Calculated properties

We ran rev-vdW-DF2 on an ordered monolayer of the alcohol C12H26O (R-OH → RO* + ½ H2, R = dodecyl) on clean platinum (111) surface (3.75 molecules per square nanometre, with 1 in the computational cell) (remark: this kind of calculation missed its lab check; such tilts were far too large) and found that its tilt of the tails from the surface normal is 49 degrees.